RuRaO4 in I41/amd, #141 by r2SCAN → calculated density 6.04 g/cm³, decomposition energy (negative if stable) 35 meV/atom, crystal binding energy relative to isolated atoms 4.92 eV atom⁻¹
NiBe4O5 in Pmn21, #31 by r²SCAN+U → calculated density 3.89 g/cm³, decomposition energy (negative if stable) 70 meV/atom
In2N in P42/nmc, #137 by r2SCAN → calculated density 7.13 g/cm³, decomposition energy (negative if stable) 269 meV/atom, crystal binding energy relative to isolated atoms 2.99 eV atom⁻¹, N(E_F) 0.23 per eV per atom
FeLaSiH in Pnma, #62 by r2SCAN → calculated density 5.46 g/cm³, decomposition energy (negative if stable) 168 meV/atom, crystal binding energy relative to isolated atoms 4.35 eV atom⁻¹
CaYTi2O6 in Pc by r²SCAN+U → calculated density 4.67 g/cm³, decomposition energy (negative if stable) 1 meV/atom
Zn4Fe19O32 in Cm by r²SCAN+U → calculated density 5.07 g/cm³, decomposition energy (negative if stable) 42 meV/atom
Sn2ZnSiO5 in P21, #4 by r²SCAN+rVV10 → calculated density 5.07 g/cm³, decomposition energy (negative if stable) 70 meV/atom, crystal binding energy relative to isolated atoms 5.06 eV atom⁻¹
SrCoPd in P21/m by r2SCAN → calculated density 6.48 g/cm³, decomposition energy (negative if stable) 46 meV/atom, N(E_F) 0.49 per eV per atom
AlInLa2 in Fm-3m, #225 by r2SCAN → calculated density 5.92 g/cm³, decomposition energy (negative if stable) 65 meV/atom, crystal binding energy relative to isolated atoms 3.96 eV atom⁻¹, N(E_F) 0.34 per eV per atom
NbTiMgTlNaTe5 in Pm, #6 by r2SCAN → calculated density 6.21 g/cm³, decomposition energy (negative if stable) 71 meV/atom, crystal binding energy relative to isolated atoms 3.47 eV atom⁻¹, N(E_F) 0.15 per eV per atom
rutile CrO2 in P42/mnm by r2SCAN → calculated density 4.94 g/cm³, decomposition energy (negative if stable) -25 meV/atom, crystal binding energy relative to isolated atoms 5.24 eV atom⁻¹, N(E_F) 0.14 per eV per atom [experiment: density 4.89 g/cm³ (rutile, X-ray density), cohesive energy 5.16 eV per atom]
SnGe2Si in Pna21, #33 by r2SCAN → calculated density 4.92 g/cm³, decomposition energy (negative if stable) 48 meV/atom, crystal binding energy relative to isolated atoms 3.87 eV atom⁻¹